When Ni6Pt2Sb (space group P-1) is calculated with r2SCAN, the magnetization M is 0.38 μB per atom.